Compound  Space group  Case  Method  Remark  Result
Ta2Nb3VN6  P3  -  WC  -  average DOS within approximately ±0.4 eV of the Fermi level 0.223 states/eV per atom
ordered In0.8Al0.2As0.2P0.8  Cm  neutral Al-on-P antisite defect (site 1 of 4), 30-site supercell, all Δμ = 0 relative to the elemental phases  DFT-LDA  doubtful: it includes the strain energy of another functional's geometry  formation energy 2.87 eV
Na3PN2O6  Imm2  (010) surface, 10.5 Å film  HSE06@PBE  -  calculated minimum direct energy gap 4.217 eV
TaW2C3  Pm  -  WC  -  average DOS within approximately ±0.4 eV of the Fermi level 0.465 states/eV per atom
Pb2SnS2Se (11-20)  P3m1  4.3 Å thick film  GGA-PBE  -  ionization potential 4.63 eV
B3AlP2As2 (010)  Cm  6.8 Å thick film  HSE06+D3(BJ)  -  calculated VBM–CBM gap 1.05 eV
ZnSiN2 (11-20)  R3m  9.2 Å thick film  vdW-DF-cx  -  calculated minimum direct energy gap 1.204 eV
CaMgSe2  P4/mmm  -  DFT-LDA  -  K0 62 GPa
MgSiN2  -  (110)-cut slab, film thickness ~10 Å, plane indexed on the ordered lattice, Ge replacing the outermost Mg atoms  GGA-PBE  -  CBM depth below vacuum 3.22 eV
cristobalite-type BAsO4  -  neutral As-on-B antisite defect, supercell of 30 atoms  r²SCAN  -  mean outward relaxation of the nearest neighbours around the defect 0.293 Å; largest host-atom relaxation distance 0.788 Å
PbSiGe2  P-4m2  neutral native Ge interstitial, 32-site supercell, all Δμ = 0 relative to the elemental phases  SevenNet-l3i5 (machine-learned potential)  doubtful: the cells may differ in a second way, such as a distortion that only some of them made, so their differences needn't come from the stated change  formation energy 1.98 eV
CdS  -  (11-20)-cut slab, thickness ≈ 8 Å, Se substituted for the outermost S  HSE03  -  ionization potential 6.47 eV